Calculated properties

formula	space group	case	theory	remark	result
Mo4ReS8Se2	No. 8	2D sheet, 2 layers	r2SCAN+D3(BJ)	-	mean nearest-neighbour (NN) spacing 2.403 Å; thickness d from the bottommost to the topmost atom 9.496 Å; mean interlayer spacing ⟨d⟩ 6.205 Å
Zr3AlC2 MAX phase	P63/mmc	Pb substituting for Zr (6-fold site), 1 in 18	PET-OMAD-S (machine-learned potential)	-	substitutional energy 7.10 eV
LaHfNO2	No. 24	C substitutional on N (C_N), 1 in 6	r2SCAN	-	total spin magnetic moment of the cell 1 Bohr magnetons; maximum atom-resolved spin moment 0.488 Bohr magnetons
V4CrMn3	No. 123	(1 1 0)-oriented surface, 4.0 Å film	HSE06	-	work function φ 4.63 eV
PbS2	No. 205	(1 1 0)-oriented surface, 9.7 Å film	mBEEF	-	calculated energy band gap 1.62 eV
Be4CdTe5	I-4m2	(100) surface, 4.1 Å film	PBEsol	-	E_vac − E_VBM 4.89 eV
Co6Cu	No. 12	(0 0 1)-oriented surface, 7.3 Å film	HSE06	doubtful: it includes the strain energy of another functional's geometry	E_surf 2.01 J/m^2
As8Te3	No. 12	-	HSE03	doubtful: the average over energy may be far from the value at the Fermi level itself, and can even change the other way	average DOS within approximately ±0.4 eV of the Fermi level 0.153 states/eV per atom